Computed values

At the DFT-PBEsol level, VPd2Cd in Cmmm, No. 65 shows a density of states within about 0.4 eV of the Fermi energy of 0.748 states/eV per atom and a Γ-point frequency of the computational cell's topmost phonon branch of 276.6 cm^-1.
At the DFT (LDA) level, InAl2P3 in I-4m2, No. 119 (+1% [001] uniaxial strain) shows a volume per atom of 21.8 Å3/atom.